Simulation summary

Q: What does DFT-LDA give for a (100) slab of Al1 Co1 (thickness: approx. 8 Å, indexing: ordered cell, substitution: Ge for outermost Al)?
A: The total magnetic moment per atom is 0.24 μ_B/atom.